Calculations on KSn3As3 in Pnma, orthorhombic with r2SCAN+rVV10 yield an enthalpy of formation of -0.32 eV/atom.

With r²SCAN, we obtain for Ac3P2S in Immm, orthorhombic an enthalpy of formation of -2.00 eV/atom.

With r²SCAN, we obtain for CuHg2InSe4 in I-42m, tetragonal an enthalpy of formation of -0.41 eV/atom.

Calculations on Tm9Fe10Ge10 in Immm, orthorhombic with r²SCAN yield an enthalpy of formation of -0.57 eV/atom.

With HSE, we obtain for Be8SnSi7As4P12 in P1 an enthalpy of formation of -0.39 eV/atom.

With r²SCAN, we obtain for HfMn6GaSn5 in P-6m2, hexagonal an enthalpy of formation of -0.12 eV/atom.

With r²SCAN, we obtain for BaTaO3 in Pm-3m, cubic an enthalpy of formation of -3.14 eV/atom.

Calculations on c-Zr3N4 in I-43d with r²SCAN yield an enthalpy of formation of -1.75 eV/atom.

Calculations on TaPdGa in P63/mmc, hexagonal (spin polarization neglected) with r²SCAN yield an enthalpy of formation of -0.37 eV/atom.

With revTPSS, we obtain for Ta15Rh40Ge8 in Cm, monoclinic an enthalpy of formation of -0.62 eV/atom.

Calculations on Cd5Te4S in R3m, rhombohedral with r2SCAN+rVV10 yield an enthalpy of formation of -0.54 eV/atom.

Calculations on AgAu5 in Cm, monoclinic with r²SCAN yield an enthalpy of formation of -0.02 eV/atom.

Calculations on Ba16Hf3Ti12SnO48 in I4mm, tetragonal with HSE yield an enthalpy of formation of -3.20 eV/atom.

With r²SCAN, we obtain for Sr2BiV3O11 in P-1, triclinic an enthalpy of formation of -2.71 eV/atom.

With r²SCAN, we obtain for CaIr2GaSi in P4/nmm, tetragonal an enthalpy of formation of -0.90 eV/atom.

Calculations on NaLaScNbO6 in C2/m, monoclinic with HSE yield an enthalpy of formation of -3.16 eV/atom.

With r2SCAN+rVV10, we obtain for bcc Cs (spin polarization neglected) an enthalpy of formation of 0.00 eV/atom.

Calculations on Mg3Te2Se in Cmc21, orthorhombic with r2SCAN+rVV10 yield an enthalpy of formation of -1.16 eV/atom.

Calculations on ScNbNi2Sn2 in R3m with r2SCAN+rVV10 yield an enthalpy of formation of -0.59 eV/atom.

Calculations on Zr2Rh5Al in Pbam, orthorhombic with r²SCAN yield an enthalpy of formation of -0.96 eV/atom.

Calculations on Ti5WRe6 in Immm, orthorhombic with r²SCAN yield an enthalpy of formation of -0.45 eV/atom.

With HSE, we obtain for Rb3Nb(O2)4 in I-42m, tetragonal an enthalpy of formation of -1.39 eV/atom.

With r2SCAN+rVV10, we obtain for LiCe3Se4 in Pm-3m an enthalpy of formation of -2.03 eV/atom.

Calculations on Mg2Hg3S5 in I-4m2, tetragonal with r2SCAN+rVV10 yield an enthalpy of formation of -0.78 eV/atom.